Within DFT (r2SCAN), the (112) surface of tetragonal SrCuF4 [I4/mcm] (outermost layer F, subsurface 2 F, F and Sr2Cu2, from the bulk band edges) is found to have an EA of 4.74 eV.
Within hybrid DFT (HSE06), the (0001) surface of icosahedral boron arsenide (B6As) (outermost layer 3 B, subsurface As, from the bulk band edges) is found to have an EA of 3.45 eV.
S(O) in orthorhombic MgSeO4 (magnesium selenate) [Cmcm] (site 8f at 0 0.24 0.04) was studied in r²SCAN with HSE06 band edges, where its emission linewidth at room temperature for electron capture by the +1 charge state equals 0.59 eV.
Within r²SCAN with HSE06 band edges, Mo(Zr) in polar orthorhombic zirconium(IV) oxide is found to have an unpaired-electron count n_unp at a net charge of +2 of 0.00, an unpaired-electron count n_unp at a net charge of +1 of 1, an unpaired-electron count n_unp at a net charge of 0 of 2, an unpaired-electron count n_unp at a net charge of -1 of 3, an unpaired-electron count n_unp at a net charge of -2 of 2 and an unpaired-electron count n_unp at a net charge of -3 of 1.
A random alloy of (Bi0.25Sb0.75)2S3 [Pnma] was studied in hybrid DFT (HSE06), where its calculated bandgap equals 1.92 eV.
A dilute Si solute in orthorhombic SrPdIn4 [Cmcm] was studied in DFT (r2SCAN) (remark: it replaces In; with a chemical potential of -0.16 eV for the replaced atom), where its dissolution energy from the elemental solute equals 0.39 eV.
Cr on Al's site in Sr5CaAl2O8F2 [Fmm2] was studied in hybrid DFT (HSE06), where its (+3/+2) level relative to the valence band maximum equals 0.06 eV, its (+3/+2) level's depth below the conduction band minimum equals 5.93 eV, its (+2/+1) level relative to the valence band maximum equals 1.17 eV, its (+2/+1) level's depth below the conduction band minimum equals 4.82 eV, its (+1/0) level relative to the valence band maximum equals 2.93 eV and its (+1/0) level's depth below the conduction band minimum equals 3.06 eV.
N(O) in double perovskite Ba2ScSbO6 (in the growth that favours it most) was studied in r²SCAN with HSE06 band edges, where its formation energy in the +1 charge state with the Fermi level at the valence band maximum equals 1.59 eV, its formation energy in the 0 charge state with the Fermi level at the valence band maximum equals 2.91 eV and its formation energy in the -1 charge state with the Fermi level at the valence band maximum equals 5.10 eV.
The Ca(Y)-Al(Y) complex in cubic yttrium sesquioxide [Ia-3] was studied in hybrid DFT (HSE06) (remark: the host may rearrange around Al_Y–Ca_Y(+1)), where its (+1/0) level relative to the valence band maximum equals 0.95 eV and its (+1/0) level's depth below the conduction band minimum equals 4.71 eV.
Cu(i) migration in anatase titanium(IV) oxide (singly positive) was studied in DFT (r2SCAN) (remark: this method missed its lab check), where its E_m (3D) equals 0.57 eV.
Sn(Sb) in monoclinic MgTa2Ir3Sb3 [Cc] (site 4a at 0.25 0.25 0.26, in the growth that favours it most) was studied in r²SCAN with HSE06 band edges, where its defect formation enthalpy with the Fermi energy at midgap equals -0.27 eV.
Within r²SCAN+rVV10, the (100) surface of monoclinic Zn2Sn2Sb3P [C2] (outermost layer a half-occupied layer of Sb, subsurface ZnSn, from the bulk band edges) is found to have an E_vac − E_VBM of 4.70 eV.